Calculated properties

Compound	Space group	System	Method	Minimum optical phonon frequency ω_min at the Γ point (imaginary modes negative) [cm⁻¹]
ordered InSe0.5S0.5	P3m1	at 4.5 GPa	PBE+D3(BJ)	33.27